| formula | space group | case | theory | specific surface energy [J/m2] |
|---|---|---|---|---|
| ThAl3 | P63/mmc | (0001) surface, ending in ThAl3 over ThAl3 | DFT (r2SCAN) | 1.31 |
| Fe2CuGe2(100) slab | No. 51 | half a layer of FeCu termination above FeGe2 | DFT (r2SCAN) | 1.59 |
| TiPt5Ga(100) slab | No. 123 | half a layer of TiPt2 termination above Pt3Ga | DFT (r2SCAN) | 2.23 |
| CaMg2Ag(100) slab | No. 63 | CaMg2Ag termination above CaMg2Ag | DFT (r2SCAN) | 0.81 |
| Sc5SbS4(001) slab | No. 71 | half a layer of ScSb termination above S | DFT (r2SCAN) | 0.62 |
| double perovskite Ca2ScSbO6(010) slab | - | 2 O termination above Ca | DFT (r2SCAN) | 1.52 |
| CsCrP2O7(001) slab | No. 14 | O termination above O and Cs | r²SCAN+U | 0.62 |
| RbTiBr3(010) slab | No. 2 | RbBr termination above 2 Br | r²SCAN+U+rVV10 | 0.18 |
| Ag2AlF6 | P21/c | (010) surface, ending in half a plane of F over F, F, Ag, Al, Ag, F, F, 2 F and F | DFT (r2SCAN) | 0.29 |
| HgZn3Se4 | Pmn21 | (010) surface, ending in HgZnSe over Se | r²SCAN+rVV10 | 0.41 |
| Nb2MoRh(101) slab | No. 123 | half a layer of Mo termination above Nb | DFT (r2SCAN) | 2.52 |
| Li2ZrF6(10-11) slab | No. 162 | F termination above F | DFT (r2SCAN) | 0.46 |
| SrNi2Sn2(100) slab | No. 129 | SrNi2Sn2 termination above SrNi2Sn2 | DFT (r2SCAN) | 0.96 |
| YbPdAl(001) slab | No. 62 | Yb termination above Pd | DFT (r2SCAN) | 1.32 |
| Ag3F4 | P63/m | (10-10) surface, ending in Ag over AgF2 | DFT (r2SCAN) | 0.36 |
| SrZn11(110) slab | No. 141 | half a layer of SrZn termination above 2 Zn | DFT (r2SCAN) | 1.07 |